Simulation summary

Zn<sub>2</sub>GeS<sub>4</sub> (I-42m) was studied in Boltzmann equation in r2SCAN, where its ratio of coherence conductivity κ<sub>c</sub> to total lattice thermal conductivity κ<sub>L</sub> at 300 K (BTE with the r2SCAN functional) equals 0.65 %, its lattice thermal conductivity anisotropy ratio κ<sub>max</sub>/κ<sub>min</sub> at 300 K (BTE, r2SCAN) equals 1.61, its 300 K lattice thermal conductivity (LTC) in the lowest-κ direction from r2SCAN Boltzmann transport calculations equals 10.41 W m⁻¹ K⁻¹, its mean fractional phonon linewidth at T = 300 K from r²SCAN Boltzmann transport calculations equals 1.36 % and its avg. lattice thermal conductivity (LTC) at 300 K with the r2SCAN meta-GGA equals 12.5 W m⁻¹ K⁻¹.